r2SCAN+rVV10 shifted to the HSE06 gap predicts that K2TiAt6 (Fm-3m) has a direct absorption at 589 nm of 55 per μm and an efficiency of an ideal solar cell 0.5 μm thick by direct absorption of 30.1 %.
r2SCAN gives O2PtRb (Cmcm) an elastic constant (C11) of 19.9 GPa, an elastic constant (C12) of 22.9 GPa, an elastic constant (C13) of 14.9 GPa, an elastic constant (C22) of 63.8 GPa, an elastic constant (C23) of 27.4 GPa and an elastic constant (C33) of 206 GPa.
r2SCAN gives CdHg2Th (Fm-3m) a calculated band gap with spin-orbit coupling of 0.00 eV.
r2SCAN gives GaGe4Ni3Y2 (P-4m2) a permittivity at 633 nm (ε1) of 3.1 and a permittivity at 633 nm (ε2) of 19.
r2SCAN+rVV10 shifted to the HSE06 gap gives ClTeY (Pmmn) a refractive index at long wavelengths of 2.35, an electronic permittivity of 5.54, a refractive index at 589 nm of 2.58, a birefringence at long wavelengths of 0.384, a birefringence at 589 nm of 0.593 and an onset of direct absorption at 1 per μm of 2.73 eV.
r2SCAN+rVV10 shifted to the HSE06 gap gives C13H12N4O2S2 (P-1) an onset of direct absorption at 1 per μm of 3.92 eV, a calculated onset above band gap of 0.01 eV, an onset of direct absorption at 10 per μm of 4.36 eV, a direct absorption at 589 nm of 0.00 per μm and an efficiency of an ideal solar cell 0.5 μm thick by direct absorption of 0.1 %.
r2SCAN predicts that As4Ca3Si2 (P21/c) has a shear modulus of 39.5 GPa, a Young's modulus of 95.4 GPa, a Poisson ratio of 0.21, a density of 3.69 g/cm³, a hydrostatic bulk modulus of 54.3 GPa and a universal anisotropy index of 0.27.
r2SCAN gives AuBa2Ga4Pd3 (P-4m2) a states at the Fermi level per eV per atom of its element (Ba 5d) of 0.55, a states at the Fermi level per eV per atom of its element (Pd 4d) of 0.21, a states at the Fermi level per eV per atom of its element (Au 5d) of 0.11, a states at the Fermi level per eV per atom of its element (Ga 4s) of 0.059 and a states at the Fermi level per eV per atom of its element (Ga 4p) of 0.66.
r2SCAN gives La6PdRu2 (C2/m) a mean Bader charge (La) of 0.92 e, a mean Bader charge (Ru) of -1.91 e and a mean Bader charge (Pd) of -1.72 e.
r2SCAN+rVV10 predicts that Cs2PdAuBr6 (I4/mmm) has a daylight through a 10 nm film of 75 %, a width of hyperbolic range of 0.33 eV and a mean interband ε2 from 800 to 2500 nm of 7.0.
r2SCAN+rVV10 gives F3OTa (Cmcm) an electrons per atom (filled shells, Ta 5d) of 2.1, a band centre from the valence band top (filled shells, Ta 5d) of -3.63 eV, an electrons per atom (filled shells, O 2p) of 4.8, a band centre from the valence band top (filled shells, O 2p) of -1.99 eV, an electrons per atom (filled shells, F 2p) of 5.5 and a band centre from the valence band top (filled shells, F 2p) of -2.53 eV.
r2SCAN predicts that K2TiSnO4 (Pmmn) has an electrons per atom (filled shells, Sn 5p) of 1.2, a band centre from the valence band top (filled shells, Sn 5p) of -2.96 eV, an electrons per atom (filled shells, O 2p) of 5.0 and a band centre from the valence band top (filled shells, O 2p) of -2.72 eV.